DFT results

- Zr4NbC5 [I4/mmm], neutral C vacancy: r²SCAN change of the net moment by a vacancy 0.00 μB